Calculated properties

PbAg2S2 in P-3m1, trigonal | M08-SO | theoretical band gap 2.93 eV
Sr6SeTe5 in C2/m | r2SCAN meta-GGA (remark: doubtful) | conduction-band effective mass 0.36 mₑ